First-principles data

| compound | space group | case | theory | conduction band minimum below the vacuum level [eV] |
|---|---|---|---|---|
| LiCsS(11-20) | P63/mmc | slab thickness = 4.3 Å | DFT (PBEsol) | 1.38 |
| InSc2YN4(100) | I-4m2 | slab thickness = 11.6 Å | HSEsol | 2.40 |